DFT results

Compound, Symmetry, Case, Method, Result
titanium disilicide, Fddd, "C54 phase, b < a < c, (011)[0-11] shear, all other stress components relaxed", PBEsol, Cauchy shear stress τ under 21% shear deformation 20.0 GPa; Cauchy shear stress τ under 23.4% shear deformation 20.5 GPa; Cauchy shear stress τ under 24.5% shear deformation 20.4 GPa; Cauchy shear stress τ under 26.2% shear deformation 19.6 GPa; Cauchy shear stress τ under 28% shear deformation 18.1 GPa
C, Fd-3m, "in shear on (110) along [1-10], other stresses relaxed", RPBE, Cauchy shear stress τ under 21% shear deformation 89.9 GPa; Cauchy shear stress τ under 24.5% shear deformation 101.7 GPa; Cauchy shear stress τ under 28% shear deformation 111.1 GPa; Cauchy shear stress τ under 31.5% shear deformation 118.4 GPa; Cauchy shear stress τ under 35% shear deformation 123.7 GPa; Cauchy shear stress τ under 38.5% shear deformation 126.6 GPa
lithium niobate, R3c, "LiNbO3-type, (0001)[2-1-10] shear, other stress components relaxed", r2SCAN, Cauchy shear stress τ under 14.8% shear deformation 7.16 GPa; Cauchy shear stress τ under 15.8% shear deformation 7.12 GPa; Cauchy shear stress τ under 17.5% shear deformation 6.81 GPa
silicon, Fd-3m, "ordered alloy with arsenic at a site fraction x = 1/32 on the silicon sublattice, I-43m Si31As cell, zero net charge, (111)[11-2] shear deformation with all other strains free to relax", PBEsol, Cauchy shear stress τ under 1.4% shear deformation 0.52 GPa; Cauchy shear stress τ under 3.5% shear deformation 1.31 GPa; Cauchy shear stress τ under 7% shear deformation 2.31 GPa; Cauchy shear stress τ under 10.5% shear deformation 3.36 GPa; Cauchy shear stress τ under 14% shear deformation 4.49 GPa; Cauchy shear stress τ under 17.5% shear deformation 5.38 GPa
calcium fluoride, Fm-3m, "C1 fluorite lattice, fully relaxed shear along [100] on the (001) plane", PBEsol, Cauchy shear stress τ under 1.4% shear deformation 0.45 GPa; Cauchy shear stress τ under 3.5% shear deformation 1.14 GPa; Cauchy shear stress τ under 7% shear deformation 2.29 GPa; Cauchy shear stress τ under 10.5% shear deformation 3.44 GPa; Cauchy shear stress τ under 14% shear deformation 4.57 GPa; Cauchy shear stress τ under 17.5% shear deformation 5.67 GPa
lithium tantalate, R3c, "LiNbO3-type, (0001)[2-1-10] shear, other stress components relaxed", RPBE, Cauchy shear stress τ under 1.4% shear deformation 0.92 GPa; Cauchy shear stress τ under 3.5% shear deformation 2.26 GPa; Cauchy shear stress τ under 7% shear deformation 4.06 GPa; Cauchy shear stress τ under 8.8% shear deformation 4.62 GPa; Cauchy shear stress τ under 10.5% shear deformation 4.77 GPa; Cauchy shear stress τ under 11.4% shear deformation 4.69 GPa
rhodium, Fm-3m, "(111)[1-10] shear loading, all other σij = 0", RPBE, Cauchy shear stress τ under 1.4% shear deformation 1.77 GPa; Cauchy shear stress τ under 3.5% shear deformation 4.38 GPa; Cauchy shear stress τ under 7% shear deformation 8.29 GPa; Cauchy shear stress τ under 10.5% shear deformation 11.2 GPa; Cauchy shear stress τ under 12.2% shear deformation 12.1 GPa; Cauchy shear stress τ under 14% shear deformation 12.6 GPa
boron nitride, F-43m, "(111)[1-10] shear loading, all other σij = 0", RPBE, Cauchy shear stress τ under 1.4% shear deformation 4.67 GPa; Cauchy shear stress τ under 3.5% shear deformation 11.6 GPa; Cauchy shear stress τ under 7% shear deformation 22.9 GPa; Cauchy shear stress τ under 10.5% shear deformation 33.6 GPa; Cauchy shear stress τ under 14% shear deformation 43.3 GPa; Cauchy shear stress τ under 17.5% shear deformation 51.9 GPa
tungsten, Im-3m, "(112)[-1-11] shear loading, all other σij = 0", PBEsol, Cauchy shear stress τ under 19.2% shear deformation 18.1 GPa; Cauchy shear stress τ under 21% shear deformation 17.4 GPa
copper, Fm-3m, "(001)[100] shear loading, all other σij = 0", RPBE, Cauchy shear stress τ under 1.4% shear deformation 0.99 GPa; Cauchy shear stress τ under 3.5% shear deformation 2.41 GPa; Cauchy shear stress τ under 7% shear deformation 4.37 GPa; Cauchy shear stress τ under 8.8% shear deformation 5.05 GPa; Cauchy shear stress τ under 10.5% shear deformation 5.49 GPa; Cauchy shear stress τ under 11.3% shear deformation 5.52 GPa
AlN, P63mc, "wurtzite structure, under a constant hydrostatic pressure of 8 GPa, in shear on (0001) along [1-100], other stresses relaxed, stress and strain counted from the hydrostatic state", r2SCAN, Cauchy shear stress τ under 21% shear deformation 19.6 GPa; Cauchy shear stress τ under 24.5% shear deformation 20.7 GPa; Cauchy shear stress τ under 28% shear deformation 20.9 GPa; Cauchy shear stress τ under 31.5% shear deformation 20.2 GPa
tantalum, Im-3m, "(110)[1-11] shear loading, all other σij = 0", RPBE, Cauchy shear stress τ under 1.4% shear deformation 0.73 GPa; Cauchy shear stress τ under 3.5% shear deformation 1.88 GPa; Cauchy shear stress τ under 7% shear deformation 3.66 GPa; Cauchy shear stress τ under 10.5% shear deformation 4.77 GPa; Cauchy shear stress τ under 12.2% shear deformation 4.91 GPa; Cauchy shear stress τ under 14% shear deformation 5.16 GPa